Simulation summary

[HSE06] 4H-SiC, P atom occupying a C lattice site complexed with interstitial C, quasi-cubic (k) C site, total magnetic moment 0 μB for q = +3 and 1 μB for q = +2, metastable configuration for q = +3 (remark: it has rearranged away from the named sites; the pair isn't bound at some charges; such values missed their lab check): relaxation energy (charge +3, from the geometry of charge +2) = 0.70 eV, relaxation energy (charge +2, from the geometry of charge +3) = 0.80 eV